| formula | space group | case | method | remark | effective mass of electrons [mₑ] |
|---|---|---|---|---|---|
| C3H6N8 | P-1 | at a pressure of 3 GPa | rVV10 | - | 4.25 |
| OSiY | R-3m | - | DFT-HSE06 | doubtful | 0.83 |
| Al5P2AsSb2 | Cc | - | DFT-PBEsol | doubtful: it relaxed to a cell whose proportions differ from the given one's by over 8% | 0.31 |
| lanthanum lutetium vanadium oxide LaLuV2O8 | I-4m2 | - | r2SCAN+rVV10 | - | 1.22 |
| Br2Cl4Cs2S | I4/mmm | - | DFT-PBEsol | - | 0.52 |
| lead magnesium selenide PbMgSe2 | Pmc21 | - | DFT-r2SCAN | - | 0.57 |
| CH7N7O4 | Pc | at a pressure of 1 GPa | LAK | - | 4.85 |
| LuMg2O6Sb | R3 | at the lattice parameters of Mg2ScSbO6 | WC | - | 0.39 |
| BiKMg2NaSb | Aem2 | - | optPBE-vdW | - | 0.08 |
| yttrium gallium oxide YGaO3 | P4mm | at the lattice parameters of BiGaO3 | TASK | - | 0.38 |
| tin zirconium lead oxide Sn2ZrPbO6 | P4mm | at a pressure of 7.5 GPa | DFT (LDA) | - | 0.33 |
| Au3Cu3P2S8 | P1 | at the lattice parameters of Ag3Cu3P2S8 | DFT-r2SCAN | - | 0.35 |
| cesium scandium iodide Cs2ScI5 | P4/mmm | uniaxial ε_[001] = +1.5%, ε_⊥ = 0 | LAK | doubtful | 2.87 |
| chalcopyrite copper gallium telluride | - | uniaxial ε_[110] = +1%, ε_⊥ = 0 | GLLB-SC | - | 0.06 |
| As2O2S | C2 | - | DFT (LDA) | - | 0.80 |
| C28H32CdO9 | C2 | at a pressure of 3 GPa | r2SCAN+rVV10 | - | 2.58 |